First-principles data

Crystal & Symmetry & System & Method & Remark & E$_{vac}$ − E$_{CBM}$ [eV] \\
\hline
cadmium zinc selenide (Cd$_2$ZnSe$_3$) & - & slab cut parallel to the (110) plane, ~8 Å slab cut parallel to the {21-30} planes of the hexagonal parent structure & r2SCAN meta-GGA & - & 3.93 \\
SrCaTi2O6 & I-42m & (100) surface, 10.8 Å film & r2SCAN meta-GGA & - & 3.54 \\
Al3As2Sb & P63mc & (10-10) surface, 3.6 Å film & HSE06 hybrid DFT & - & 3.03 \\
Sr-Mg-Sn compound SrMgSn & Pnma, no. 62 & (010) slab, film thickness 9.7 Å & DFT (PBEsol) & - & 2.48 \\
ordered K$_{0.5}$Na$_{0.5}$TlO (010) surface & Cm, no. 8 & film thickness 5.3 Å & HSE06 hybrid DFT & - & 2.16 \\
rubidium silver sulfide (RbAgS$_3$) & - & slab cut parallel to the (001) plane, film thickness ~10 Å, plane indexed on the ordered lattice, O replacing the outermost S atoms & r2SCAN meta-GGA & - & 2.82 \\
Na2SrCoO4 & I-4 & (100) surface, 5.7 Å film & HISS & - & 3.47 \\
calcium lanthanum silver telluride (CaLaAgTe$_3$) & P2$_1$/m, no. 11 & (110) slab, film thickness 7.7 Å & HSE12s & - & 3.18 \\
HRhS$_2$ & Pmn2$_1$, no. 31 & isolated sheet, 2L & TPSS & - & 4.73 \\
scandium copper oxide (ScCuO$_2$) & - & slab cut parallel to the (11-20) plane, around 10 angstroms thick, outermost scandium swapped out for yttrium & HSE06 hybrid DFT & - & 1.14 \\
MnBiS2Cl & Pnma & (010) surface, 3.8 Å film & DFT (PBEsol) & not the ground state & 4.49 \\
beryllium cadmium selenide (Be$_2$CdSe$_3$) & Fdd2, no. 43 & (010) slab, film thickness 17.4 Å & HSE06 hybrid DFT & - & 2.89 \\
ordered Mg$_{0.2}$Hg$_{0.8}$S$_{0.2}$Te$_{0.8}$ (100) surface & I-4m2, no. 119 & film thickness 6.8 Å & HSE06 hybrid DFT & - & 4.16 \\
SrCu$_2$SiS$_4$ (100) surface & I-42m, no. 121 & film thickness 15.3 Å & N12 & - & 3.08 \\
Cs₂CeI₆ & Fm3̄m, no. 225 & (111) surface, 6.8 Å film & r2SCAN meta-GGA & - & 5.07 \\
Pb5CdS6 & P-3m1 & (10-10) surface, 10.7 Å film & MS-PBEl & - & 3.76 \\
mercury bismuth arsenide (HgBiAs) & P3m1, no. 156 & (11-20) slab, film thickness 4.1 Å & HSE06 hybrid DFT & doubtful: this k-mesh is coarse for a metal & 3.99 \\
potassium calcium bromide (K$_2$CaBr$_4$) & - & slab cut parallel to the (100) plane, film thickness ~12 Å, plane indexed on the ordered lattice, Cl replacing the outermost Br atoms & r2SCAN meta-GGA & - & 1.20 \\
rubidium silver oxide (RbAgO$_2$) & Cmcm, no. 63 & (100) slab, film thickness 7.0 Å & r²SCAN+rVV10 & - & 3.45 \\
InAl3P3As & Cm & (010) surface, 4.0 Å film & r²SCAN+D3(BJ)-ATM & - & 3.62 \\
Sr2SbBr & I41/amd & (101) surface, 11.6 Å film & DFT-LDA & - & 1.57 \\
ordered Hf$_{0.8}$Zr$_{0.2}$SSe & Cm, no. 8 & isolated sheet, 1 ML & mBEEF & doubtful & 5.16 \\
cadmium iodide & - & bromine atom occupying an iodine lattice site in a sheet, 1 of 24 replaced & HISS & - & 3.55 \\
AlTe & - & sheet & DFT (PBEsol) & - & 3.23 \\